Simulation summary

## amorphous HfO₂ with a surface fluorine density of 6.7 nm⁻²
HSE06 ΔSCF on r²SCAN+rVV10 geometries results
remark: its lab check passed, but had no case like this; one small patch, and a learned potential made the glass; the surface is metastable, as it has a lower form; its calibration, in a metal, may not carry over
vacuum-referenced Hf 4f7/2 XPS binding energy of the interior component at a depth of roughly 7 Å (calibrated to a single measured peak): 21.89 eV